Calculations on RbK2VF6 (P21/c) with r2SCAN+U yield a 4p orbital population per Rb atom (occupied states) of 6.0, a normalized first moment of the occupied Rb 4p projected density of states about the VBM of -10.30 eV, a 3p orbital population per K atom (occupied states) of 6.0, a normalized first moment of the occupied K 3p projected density of states about the VBM of -12.99 eV, a 3d orbital population per V atom (occupied states) of 2.9 and a normalized first moment of the occupied V 3d projected density of states about the VBM of -2.33 eV.
Calculations on Ba5Ag5Zn2 (No. 12) with r²SCAN yield a first-neighbor distance r(Ag–Zn) of 2.69 angstrom, a distance between nearest silver atoms of 3.19 angstrom, a first-neighbor distance r(Ba–Ag) of 3.41 angstrom and a first-neighbor distance r(Ba–Zn) of 3.46 angstrom.
Calculations on Mg2ZrS4 (Cmcm) with r²SCAN yield an electric field gradient Vzz at Mg of -0.40 ×10²¹ V/m², a Mg-site field-gradient asymmetry parameter of 0.63, a Mg NQCC (absolute value) of 1.92 MHz, a highest-frequency Mg NQR line of 0.542 MHz, an electric field gradient Vzz at Zr of -9.06 ×10²¹ V/m² and a Zr-site field-gradient asymmetry parameter of 0.96.
With r2SCAN+U, we obtain for Li4CrPaO6 (No. 5) a splitting between the top valence band and the next same-spin band of 0.04 eV.
With r²SCAN, we obtain for Fe3CoP4 (No. 6) a saturation magnetisation μ_0M_s of 0.078 T and a spin polarization P at the Fermi energy of 12 %.
With r²SCAN, we obtain for LaPd4Ga2Al (No. 166) an unscreened free-electron (Drude) plasma energy of 5.33 eV, a lowest principal unscreened plasma frequency of 3.77 eV, a lowest volume plasmon energy Ep of 12.25 eV, a Q_LSP (−ε′/ε″) at 633 nm of 1.1, an absorptance averaged over the solar spectrum in the opaque limit of 32 % and a luminous transmittance of a 10 nm thick film of 45 %.
With r²SCAN, we obtain for MnAu6Ga2 (No. 15) a N(EF) of 0.30 per eV per atom.
With r²SCAN, we obtain for YMg4Pd (No. 51) an unscreened free-electron (Drude) plasma energy of 3.92 eV, a lowest principal unscreened plasma frequency of 2.91 eV, a lowest volume plasmon energy Ep of 11.13 eV, a Q_LSP (−ε′/ε″) at 633 nm of 0.67, an absorptance averaged over the solar spectrum in the opaque limit of 31 % and a luminous transmittance of a 10 nm thick film of 28 %.
With r²SCAN, we obtain for LaY2Ni4In2 (C2/m) a 3d orbital population per Ni atom (occupied states) of 8.9, a centroid of the occupied Ni 3d PDOS (EF = 0) of -1.81 eV, a 5s orbital population per In atom (occupied states) of 1.2, a centroid of the occupied In 5s PDOS (EF = 0) of -6.34 eV, a 5p orbital population per In atom (occupied states) of 2.5 and a centroid of the occupied In 5p PDOS (EF = 0) of -2.54 eV.
Calculations on Sr5RhCl5 (No. 12) with r2SCAN+rVV10 yield an effective mass of holes in the b direction of 0.61 m0, a m* of holes at 12° from the normal to (001) of 0.86 m0 and a hole effective mass at 12 degrees from the crystallographic a direction of 2.8 m0.
Calculations on LuBi3O6 (No. 148) with r²SCAN yield a band gap pressure coefficient of -57.6 meV/GPa, a theoretical slope of Eg versus the natural logarithm of volume of 3.50 eV, a theoretical logarithmic volume derivative of the minimum direct bandgap of 1.88 eV and a modulus of hydrostatic compression of 60.7 GPa.
With r²SCAN, we obtain for TlPbGaF6 (No. 149) a volume per atom of 19 Å^3/atom.
Calculations on TiGaSb (No. 129) with r²SCAN yield an unscreened free-electron (Drude) plasma energy of 4.30 eV, a lowest principal unscreened plasma frequency of 2.82 eV, a lowest volume plasmon energy Ep of 16.53 eV, an absorptance averaged over the solar spectrum in the opaque limit of 45 %, a luminous transmittance of a 10 nm thick film of 24 % and a spectral extent of optical hyperbolicity of 0.00 eV.
With r2SCAN+rVV10, we obtain for Ba2Pd3InSb4 (No. 115) a reflectance at a wavelength of 450 nm of 41 %, a reflectance at a wavelength of 550 nm of 42 %, a reflectance at a wavelength of 633 nm of 44 % and a reflectance at a wavelength of 650 nm of 44 %.
Calculations on YNbB4 (P6/mmm) with r²SCAN yield a shear modulus μ of 221 GPa, an E of 499 GPa, a Poisson ratio of 0.13, a volumetric mass density of 5.98 g/cm^3, a modulus of hydrostatic compression of 224 GPa and an elastic anisotropy index Aᵁ of 0.15.
With r²SCAN, we obtain for LaSiF7 (No. 14) an E_hull of 0.0 meV/atom, a cohesive energy of 5.55 eV atom⁻¹ and a volumetric mass density of 4.08 g/cm^3.
Calculations on Sr8RhPdAu2 (No. 10) with r²SCAN yield a N(EF) of 0.62 per eV per atom.
Calculations on CuTi(PO4)2 (No. 1) with r2SCAN+U yield an average Cu Bader charge of 1.39 e, an average Ti Bader charge of 2.48 e, an average P Bader charge of 3.90 e and an average O Bader charge of -1.46 e.
Calculations on Rh5B4 (No. 194) with r²SCAN yield an average Rh Bader charge of -0.13 e and an average B Bader charge of 0.16 e.
Calculations on BaMgF4 (No. 36) with r²SCAN yield a hole effective mass along the a axis of 5.0 m0, a hole eff. mass (c direction) of 14 m0 and an effective mass of holes in the b direction of 36 m0.
With r²SCAN, we obtain for Ba2NpO2N2 (I4/mmm) a splitting between the top valence band and the next same-spin band of 0.46 eV.
With r²SCAN, we obtain for IrZnSn (No. 129) an average Bader volume per Ir atom of 19.6 Å^3, an average Bader volume per Zn atom of 13.5 Å^3 and an average Bader volume per Sn atom of 20.7 Å^3.
Calculations on LaIrAs (No. 194) with r²SCAN yield a plasma energy ħω_p of 4.45 eV, a root-mean-square Fermi velocity of 4.15 ×10⁵ m/s, a bulk resistivity × electron mean free path of 11.8 ×10⁻¹⁶ Ω m², a smallest intraband plasma frequency of 3.15 eV, a largest principal plasma frequency of 4.98 eV and a ρλ along the most favorable axis of 10.2 ×10⁻¹⁶ Ω m².
With r²SCAN, we obtain for NbRuSi (No. 62) an average interband ε₂ between 800 and 2500 nm of 34.
Calculations on Cs3CaSn2Br9 (P-3m1) with r2SCAN+rVV10 yield an average Bader volume per Cs atom of 43.3 Å^3, an average Bader volume per Ca atom of 13.2 Å^3, an average Bader volume per Sn atom of 21.8 Å^3 and an average Bader volume per Br atom of 42.2 Å^3.
With r2SCAN+rVV10, we obtain for Na3UGe2Te6 (C2/m) an average electron effective mass of 6.10 m0.
Calculations on Y5ZrIn6 (C2/m) with r²SCAN yield an average Y Bader charge of 1.33 e, an average Zr Bader charge of 0.82 e and an average In Bader charge of -1.24 e.
With r²SCAN, we obtain for TaPd4Cu3 (No. 139) a volume per atom of 14 Å^3/atom.
Calculations on Pd6InGa (No. 123) with r²SCAN yield an average Pd Bader charge of -0.26 e, an average In Bader charge of 0.85 e and an average Ga Bader charge of 0.69 e.
With HSE06, we obtain for ZnCr4Se8 (F-43m) a theoretical band-gap energy of 0.0 eV.
With r2SCAN+rVV10, we obtain for C14H14CuN2O6 (No. 2) an on-site magnetic moment m_Cu of 0.67 μ_B.
Calculations on Mg2Ag5Zn5 (C2/m) with r²SCAN yield a 400–700 nm absorption cross section per volume of a sphere in water in the small-particle limit of 14 μm²/μm³ and a 700–1350 nm absorption cross section per volume of a sphere in water in the small-particle limit of 2.5 μm²/μm³.